{"formula": "gaseous SiHClI2", "xc": "ωB97X-D3(BJ)", "permanent electric dipole moment (μ) [D]": 0.63}
{"formula": "free pair of neutral iodine and tantalum atoms", "case": "lowest electronic state found, positive if the Ta end is positive", "xc": "scalar-relativistic r²SCAN", "dipole moment at a separation of 1.5 Å [D]": 0.46, "dipole moment at a separation of 1.6 Å [D]": 0.62, "dipole moment at a separation of 1.8 Å [D]": 0.53, "dipole moment at a separation of 2 Å [D]": 0.32, "dipole moment at a separation of 2.2 Å [D]": 1.21, "dipole moment at a separation of 2.4 Å [D]": 1.78}
{"formula": "gaseous RuH(CO)4", "case": "name: tetracarbonylhydridoruthenium", "xc": "ωB97M-V without VV10//ωB97X-D3(BJ)", "magnitude of the dipole moment [D]": 0.79}
{"formula": "free pair of neutral beryllium and cesium atoms", "case": "lowest electronic state found, positive if the Cs end is positive", "xc": "scalar-relativistic r²SCAN", "dipole moment at a separation of 0.4 Å [D]": 2.56, "dipole moment at a separation of 0.45 Å [D]": 3.06, "dipole moment at a separation of 0.5 Å [D]": 2.21, "dipole moment at a separation of 0.6 Å [D]": 1.01, "dipole moment at a separation of 0.7 Å [D]": -0.57, "dipole moment at a separation of 0.8 Å [D]": 0.55}
{"formula": "gaseous SiF4", "case": "from the crystal with space group I-43m, 1 formula unit per primitive cell, hypothetical packing copied from the Ge analogue", "xc": "rev-vdW-DF2", "net dipole moment [D]": 0.00, "lowest harmonic wavenumber [cm-1]": 247, "Si-F bond length (avg.) [angstrom]": 1.581}
{"formula": "gaseous BiH2(SiMe3)", "xc": "PBE0-D3(BJ)", "molecular dipole [D]": 1.46, "highest occupied molecular orbital eigenvalue, ε_HOMO [eV]": -6.55, "theoretical E_LUMO − E_HOMO [eV]": 6.01, "E_ZPVE [kJ/mol]": 324.3, "standard absolute molar entropy, 298 K [J/(mol K)]": 424, "calculated harmonic wavenumber of the strongest IR absorption band [cm-1]": 1813}
{"formula": "free pair of neutral cobalt and rhodium atoms", "case": "lowest electronic state found, positive if the Rh end is positive", "xc": "scalar-relativistic r²SCAN", "dipole moment at a separation of 0.7 Å [D]": 0.87, "dipole moment at a separation of 0.8 Å [D]": 0.72, "dipole moment at a separation of 0.9 Å [D]": 0.73, "dipole moment at a separation of 1 Å [D]": 0.96, "dipole moment at a separation of 1.1 Å [D]": 1.27, "dipole moment at a separation of 1.2 Å [D]": 1.34}
{"formula": "gaseous SiF3(OH)", "xc": "PBE0-D3(BJ)", "molecular dipole [D]": 2.12, "highest occupied molecular orbital eigenvalue, ε_HOMO [eV]": -10.75, "theoretical E_LUMO − E_HOMO [eV]": 10.05, "E_ZPVE [kJ/mol]": 62.2, "standard absolute molar entropy, 298 K [J/(mol K)]": 316, "calculated harmonic wavenumber of the strongest IR absorption band [cm-1]": 1014}
{"formula": "gaseous C8H12Ge (SMILES C=[CH][Ge]([CH]=C)([CH]=C)[CH]=C)", "case": "from the crystal with space group Pbca, 8 formula units per primitive cell, hypothetical packing copied from the Si analogue", "xc": "rev-vdW-DF2", "net dipole moment [D]": 0.16, "Ge-C bond length (avg.) [angstrom]": 1.950}
{"formula": "gaseous Si(OMe)3(O2CH)", "case": "name: (formato)trimethoxysilane", "xc": "ωB97M-V without VV10//ωB97X-D3(BJ)", "magnitude of the dipole moment [D]": 1.58}
{"formula": "free pair of neutral ruthenium and lead atoms", "case": "lowest electronic state found, positive if the Pb end is positive", "xc": "scalar-relativistic r²SCAN", "dipole moment at a separation of 1.5 Å [D]": 0.40, "dipole moment at a separation of 1.6 Å [D]": 0.05, "dipole moment at a separation of 1.8 Å [D]": -0.08, "dipole moment at a separation of 2 Å [D]": -0.67, "dipole moment at a separation of 2.2 Å [D]": -0.62, "dipole moment at a separation of 2.4 Å [D]": -0.42}
{"formula": "free pair of neutral neon and ruthenium atoms", "case": "lowest electronic state found, positive if the Ru end is positive", "xc": "scalar-relativistic r²SCAN", "dipole moment at a separation of 3 Å [D]": -0.44}
{"formula": "free pair of neutral carbon and iron atoms", "case": "lowest electronic state found, positive if the Fe end is positive", "xc": "scalar-relativistic r²SCAN", "dipole moment at a separation of 0.35 Å [D]": -3.61, "dipole moment at a separation of 0.4 Å [D]": -4.07, "dipole moment at a separation of 0.45 Å [D]": -1.71, "dipole moment at a separation of 0.5 Å [D]": -2.03, "dipole moment at a separation of 0.6 Å [D]": -1.76, "dipole moment at a separation of 0.7 Å [D]": -0.05}
{"formula": "gaseous Co(OAc)", "case": "name: (acetato)cobalt", "xc": "ωB97M-V without VV10//ωB97X-D3(BJ)", "magnitude of the dipole moment [D]": 2.03}
{"formula": "free pair of neutral copper and bismuth atoms", "case": "lowest electronic state found, positive if the Bi end is positive", "xc": "scalar-relativistic r²SCAN", "dipole moment at a separation of 0.8 Å [D]": -0.37, "dipole moment at a separation of 0.9 Å [D]": 0.37, "dipole moment at a separation of 1 Å [D]": -1.05, "dipole moment at a separation of 1.1 Å [D]": 0.29, "dipole moment at a separation of 1.2 Å [D]": 0.39, "dipole moment at a separation of 1.3 Å [D]": 0.18}
{"formula": "gaseous WF6(SMe2)", "case": "name: (dimethyl sulfide)hexafluorotungsten", "xc": "ωB97M-V without VV10//ωB97X-D3(BJ)", "magnitude of the dipole moment [D]": 5.91}